Relaxed structures from a DFT study of the reaction chd* → cyclo[CH2CHCHCHCHCH]* + H* on Mo(110) precovered with 10.7 O per nm²

They can include metastable forms and reference structures, such as a clean host or a free molecule. Learned potentials proposed many of the starting structures, and made any amorphous part.

A slab (Mo64O12), relaxed in rev-vdW-DF2 with the first 32 atoms held:
76
Lattice="10.9074 0 0 -3.6358 10.2836 0 0 0 25" pbc="T T F"
Mo 0 0 6
Mo 2.727 0 6
Mo 5.454 0 6
Mo 8.181 0 6
Mo -0.909 2.571 6
Mo 1.818 2.571 6
Mo 4.545 2.571 6
Mo 7.272 2.571 6
Mo -1.818 5.142 6
Mo 0.909 5.142 6
Mo 3.636 5.142 6
Mo 6.363 5.142 6
Mo -2.727 7.713 6
Mo 0 7.713 6
Mo 2.727 7.713 6
Mo 5.454 7.713 6
Mo 0.909 1.285 8.226
Mo 3.636 1.285 8.226
Mo 6.363 1.285 8.226
Mo 9.089 1.285 8.226
Mo 0 3.856 8.226
Mo 2.727 3.856 8.226
Mo 5.454 3.856 8.226
Mo 8.181 3.856 8.226
Mo -0.909 6.427 8.226
Mo 1.818 6.427 8.226
Mo 4.545 6.427 8.226
Mo 7.272 6.427 8.226
Mo -1.818 8.998 8.226
Mo 0.909 8.998 8.226
Mo 3.636 8.998 8.226
Mo 6.363 8.998 8.226
Mo -0.894 2.546 10.442
Mo 7.302 2.549 10.434
Mo -3.6 10.258 10.428
Mo 4.573 10.278 10.442
Mo 1.833 2.543 10.485
Mo 4.583 2.544 10.485
Mo -1.808 5.125 10.47
Mo 0.923 5.129 10.482
Mo 3.671 5.117 10.497
Mo 6.4 5.114 10.486
Mo -2.709 7.702 10.477
Mo 0.006 7.708 10.483
Mo 2.743 7.703 10.482
Mo 5.485 7.707 10.485
Mo -0.893 10.269 10.477
Mo 1.837 10.28 10.469
Mo 9.138 1.25 12.549
Mo 3.725 1.211 12.726
Mo 6.482 1.16 12.666
Mo 0.933 1.314 12.683
Mo 5.639 3.725 12.723
Mo 2.871 3.805 12.723
Mo 8.338 3.785 12.666
Mo 0.119 3.874 12.652
Mo 4.64 6.308 12.723
Mo -0.822 6.422 12.725
Mo 1.912 6.361 12.745
Mo 7.371 6.367 12.726
Mo 0.943 8.918 12.725
Mo 3.659 8.88 12.652
Mo 6.343 8.966 12.684
Mo -1.838 9.012 12.759
O 5.125 0.311 13.871
O 2.227 0.386 13.885
O 1.375 2.928 13.863
O 4.221 2.857 13.881
O 8.687 5.348 13.871
O 3.233 5.427 13.926
O 5.984 5.352 13.881
O 0.483 5.454 13.897
O 2.291 8.01 13.897
O 4.969 8.011 13.863
O -0.486 8.056 13.92
O 7.65 8.056 13.886
